Crystal; System; Method; Remark; Minimum Ta–F bond length [angstrom]; Maximum Ta–F bond length [angstrom]; Adsorbate–substrate bond distance d(Ta–Ni) [angstrom]; Height above the topmost non-hydrogen atom of the adsorbate-free surface [angstrom]
bare NiSi(010), in the setting Pnma, whose b is the shortest axis; Ta atom (bonded to 5 F, and to Ni of the surface) of intact adsorbed TaF5, coverage 0.89 per nm²; r2SCAN+rVV10; "the thin slab distorts; the surface is metastable, as it has a lower form; partly dissociated, with a bond stretched by over 18%; at best metastable, as a reacted form is lower"; 1.84; 2.25; 2.53; 2.3